First-principles data

With DD-RSH-CAM, we obtain for a bromine dopant on an arsenic site in ordered AlSb₀.₁₂₅As₀.₈₇₅ (No. 216) (an ordered alloy, on the 24g site with 4 Al neighbours at a mean 2.47 Å) an E(+2/0) - E_VBM of 1.18 eV and an E_CBM - E(+2/0) of 0.61 eV.
With r2SCAN+rVV10, we obtain for the band of the rock of CH3 bonded to Ru and Si (the 2nd highest in wavenumber of 3 such; one mode per cell) at the reacting site after the step SiHMe3 → SiMe3* + H* on bare ruthenium (0001) substrate (1.0 nm² cell) (remark: such values missed their lab check in r2SCAN+rVV10; the product may have lower forms) a harmonic frequency of 768 cm^-1.
Calculations on a Ga atom (neighbours O at 1.82, 1.82 and 1.95 Å; nearest metal In at 3.05 Å; 1.74 Å from the defect) with the most spin in its sphere at an O vacancy (charge +1; the missing O was bonded to 2 In and 1 Ga; nearest metals Ga at 1.7 Å, In at 2.3 Å, In at 2.4 Å, In at 3.1 Å and Ga at 3.5 Å) in amorphous oxide of In and Ga in the atomic ratio 3:1 with HSE06 on r2SCAN geometries (remark: not checked against measurements; a learned potential made the glass; this method's Ga and In couplings were 30 to 70% too small in two measured radicals; the isotropic part lacks core polarization; this form is never the stable one in HSE06) yield an a_iso for ⁶⁹Ga of 1750 MHz, a ⁶⁹Ga hyperfine tensor eigenvalue closest to zero of 1679 MHz, a ⁶⁹Ga hyperfine coupling Ayy (intermediate-magnitude principal value) of 1681 MHz and a principal ⁶⁹Ga hyperfine coupling constant of largest magnitude of 1890 MHz.
Calculations on a complex of a lithium dopant on a gallium site and an aluminum dopant on a gallium site in wurtzite gallium(III) nitride (No. 186) (net spin 1 μB at charge -1 and 0 μB at charge -2) with HSE06 hybrid DFT (remark: such values missed their lab check) yield a Franck–Condon shift dFC in charge state -1, from the geometry of charge state -2 of 0.59 eV, a S (q = -1, from the q = -2 geometry) of 14, an accepting-mode phonon energy ħΩ for charge state -1, along the -1/-2 configuration coordinate of 36 meV, a Franck–Condon shift dFC in charge state -2, from the geometry of charge state -1 of 0.80 eV, a S (q = -2, from the q = -1 geometry) of 16 and an accepting-mode phonon energy ħΩ for charge state -2, along the -1/-2 configuration coordinate of 45 meV.
With harmonic transition-state theory on optB88-vdW//rev-vdW-DF2, we obtain for the reaction Al(CH3)3* + MoO2I2* → Al(CH3)3I* + MoO2I* on Mo(111) (remark: the same calculation in rev-vdW-DF2 missed its lab check on barriers; a bond is so stretched that an adsorbate may be little more than its pieces; the barrier may be far too high, as the path may not begin at the reactant's lowest pose; only an estimate, as no saddle converged; further bonds break past the saddle) a lg(kf/s⁻¹) at 200 °C, site-normalised, unit coverages of -20.7, a lg(kf/s⁻¹) at 300 °C, site-normalised, unit coverages of -14.9 and a lg(kf/s⁻¹) at 400 °C, site-normalised, unit coverages of -10.8.
With PBEsol on HSE06 geometries, we obtain for a zirconium dopant on a lanthanum site in A-type lanthana (charge 0, spin 1/2, about Cs symmetry, nucleus: La with 7 O at 2.34 to 2.77 Å, 6.4 Å from the atom with the most spin, mean of 2 alike) (remark: this charge is never the stable one) a local spin population from Voronoi analysis of 0.005 electrons.
Calculations on a rhodium dopant on a tungsten site in W₂C (tungsten semicarbide) (No. 162) with RPBE on r2SCAN geometries (remark: not checked against measurements) yield a solution energy of Rh relative to bulk Rh and bulk W of 0.60 eV.
With HSE06 hybrid DFT, we obtain for Ge on Si's site with added H near the interface of nitrided SiO2 on the polar faces of 4H-SiC (3.2 Å into the 4H-SiC from interface 1, the Si face, (0001), of 4H-SiC against nitrided SiO2) (remark: one site in one model; shallow levels aren't counted) an equilibrium charge state for EF = E_VBM of 4H-SiC of 1 e and a thermodynamically stable charge state with the Fermi level at the 4H-SiC CBM of -1 e.